Formula & Case & Method & Remark & Minimum Si–Si bond length [angstrom] & Longest Si–Si bond length [angstrom] & Si–In bond length to the adsorbate [angstrom] \\
\hline
Si(100)-(2×1) with two H atoms per dimer, one at each end & surface Si atom (bonded to 3 Si, and to In of the adsorbate; 1.2 Å below the adsorbate-free surface's top heavy atom; one of 2 alike) beside reacted InMe3 (split into CH3In (on Si) and 2 × CH3 (on Si)), coverage = 0.85/nm2 & r2SCAN+rVV10 & other products may be lower & 2.34 & 2.38 & 2.56 \\